Crystal, Space group, System, Method, Result
CaRh2O4, Pnma, -, r²SCAN, frequency of the strongest IR mode 604 cm⁻¹; band strength A of the most intense IR absorption 600 km/mol; total integrated IR intensity 3566 km/mol; highest longitudinal-optic (LO) polar mode frequency 668 cm⁻¹
Nd1 Se2, #14, temp. 600 K, r2SCAN+rVV10, median mean free path Λ of thermal energy carriers 8.9 nm; median phonon group velocity (heat-carrying modes) 2.1 km/s; median lifetime of heat-carrying phonons 3.9 ps
Ba2TiVS6, P-3m1, -, HSE06, high-frequency dielectric constant 8.72; n 2.95; Δn 0.689; reflectance R (hν < Eg) 0.244; electronic polarisability 38.9 Å³ per formula unit
Cu1 Pt1 Rh1 S4, #74, -, r²SCAN, Cu RMS displacement per axis at 298 K 0.098 angstrom; Pt RMS displacement per axis at 298 K 0.060 angstrom; Rh RMS displacement per axis at 298 K 0.062 angstrom; S RMS displacement per axis at 298 K 0.071 angstrom